Simulation summary

Calculations on Mn₈BaO₁₆ [P2/c] with r2SCAN+U yield a hole effective mass at 7° from the a* axis of 13 mₑ, a hole effective mass mh* at 7° from [001] of 17 mₑ and a b-axis hole effective mass of 17 mₑ.
With r2SCAN+rVV10, we obtain for C8H30N4O24Sc2 [P-1] a m*h (2° off [110]) of 6.5 mₑ and a m*h (10° off [11̄0]) of 21 mₑ.
Calculations on PuY₂Na₃Te₆ [C2/m] with r2SCAN+rVV10 yield a b-axis hole effective mass of 0.64 mₑ, a hole effective mass along the a axis of 1.6 mₑ and a mh* (⊥ ab plane) of 6.2 mₑ.
With DFT-r2SCAN, we obtain for RuNa₂TeO₆ [R3] an in-plane (ab) hole effective mass of 1.8 mₑ.
With DFT-r2SCAN, we obtain for Tm2H4Se [R-3m] an in-plane (ab) hole effective mass of 0.10 mₑ and a mh* (∥ c) of 1.4 mₑ.
With r2SCAN+rVV10, we obtain for Ba2H2O [Ibam] a mh* (∥ c) of 1.4 mₑ, a hole effective mass along the a axis of 11 mₑ and a b-axis hole effective mass of 15 mₑ.
With r2SCAN+rVV10, we obtain for AuCs₄H₃ [Pmmm] a hole effective mass along the a axis of 0.85 mₑ, a mh* (∥ c) of 0.98 mₑ and a b-axis hole effective mass of 1.1 mₑ.
Calculations on SnSr₂I₆ [C2/m] with r2SCAN+rVV10 yield a b-axis hole effective mass of 0.96 mₑ, a mh* (2° from c*) of 1.4 mₑ and an effective hole mass along a direction 2° from the a axis of 1.8 mₑ.